{"formula": "alpha-cristobalite SiO2 (101) surface carrying 4.9 × 10¹⁴ single silanols/cm²", "case": "band of the bend of OH bonded to Hf and Si (mixed with the bend of OH bonded to Si; motion of the slab's own bonds; the higher in wavenumber of 2 such; 2 modes per cell) at the reacting site before the step Hf-O-H* + SiCl4 → Hf-O-SiCl3* + HCl (earlier: HfCl4 binds at O-H and loses Cl as HCl, then H2O replaces the grafted group's Cl with OH, releasing HCl (three times)), cell area 1.6 nm²", "xc": "GGA-PBEsol", "remark": "not checked against measurements", "infrared intensity (per cell, field normal to the surface) [km/mol]": 230}
{"formula": "β-Si3N4(0001) with 6.0 NH2 and 6.0 NH per nm²", "case": "band of the rock of NH2 bonded to Si (the lower in wavenumber of 2 such; one mode per cell) at the reacting site after the step N-MoF5* + N2H4 → N-MoF4(NHNH2)* + HF (earlier: MoF6 binds at N-H and loses F as HF; one surface proton had also moved), 1.5 nm² cell", "xc": "rev-vdW-DF2", "remark": "not checked against measurements; the product may have lower forms; less sure, as it couples to atoms that were held", "infrared intensity (per cell, field normal to the surface) [km/mol]": 0.5}
{"formula": "H-covered Si(001)-2×1", "case": "band of the wag of GeH2 bonded to two Si (mixed with the twist of GeH2 bonded to two Si; 2 modes per cell) at the reacting site before the step H* + H* → H2(g) (with one atom from each of two neighbouring top atoms that aren't dimerised (GeH-H and GeH-H); each site atom also has an outer H), 2.4 nm² cell", "xc": "GGA-PBEsol", "remark": "not checked against measurements", "infrared intensity (per cell, field normal to the surface) [km/mol]": 0.0}